DFT results

| Compound | Case | Theory | Remark | Shortest O–Zn bond length [Å] | Longest O-Zn bond distance [Å] | Substrate–adsorbate bond distance d(O–Al) [Å] |
|---|---|---|---|---|---|---|
| pristine (10-10)-oriented slab of wurtzite-phase ZnO | surface O atom (bonded to 2 Zn, and to Al of the adsorbate; 0.1 Å above the adsorbate-free surface's top heavy atom) beside the adsorbed product of the step AlMe2* → AlMe* + Me* (earlier: AlMe3 monomer dissociates at its bond to Me), surface coverage 0.75 nm⁻² | r²SCAN+rVV10 | the product may have lower forms | 1.90 | 1.92 | 1.76 |